Q: What does rVV10 give for TaMoRu3Co3 in P-4m2 (remark: doubtful: it includes the strain energy of another functional's geometry)?
A: The formation energy is -0.1 eV/atom.

Q: What does MACE-MPA-0 (machine-learned potential) give for CrRuGa in P3m1?
A: The formation energy is -0.1 eV/atom.

Task: estimate the r2SCAN meta-GGA result for Ga5Al3N6As2 in Cm.
Answer: formation energy -0.6 eV/atom

Q: What does GGA-PBEsol give for LiLuS2 in R-3m?
A: The formation energy is -1.9 eV/atom.